C7H8O2S [P-1]
functional: r2SCAN + spin-orbit coupling
r²SCAN energy gap with spin-orbit interaction: 2.81 eV

orthorhombic SiAs2
functional: r2SCAN + spin-orbit coupling
r²SCAN energy gap with spin-orbit interaction: 1.19 eV

C13H20BrNO2 [P-1]
functional: r2SCAN + spin-orbit coupling
r²SCAN energy gap with spin-orbit interaction: 2.95 eV

Na2LiIrH6 [P-3m1]
functional: r2SCAN + spin-orbit coupling
r²SCAN energy gap with spin-orbit interaction: 3.34 eV

LiSr2BiS4 [Imma]
functional: r2SCAN + spin-orbit coupling
r²SCAN energy gap with spin-orbit interaction: 1.73 eV

C10H12N6O4S2 [P-1]
functional: r2SCAN + spin-orbit coupling
r²SCAN energy gap with spin-orbit interaction: 3.56 eV

Ga3Te3I [Pnma]
functional: r2SCAN + spin-orbit coupling
r²SCAN energy gap with spin-orbit interaction: 1.48 eV

Cs2ZnSiSe4 [Fddd]
functional: r2SCAN + spin-orbit coupling
r²SCAN energy gap with spin-orbit interaction: 2.91 eV